How well do first-principles methods describe AgIn2 (I4/mcm)?

Lattice constant a
- calculated, DFT (PBE): 7.431 Å
- measured: 6.883 Å (CuAl2 type)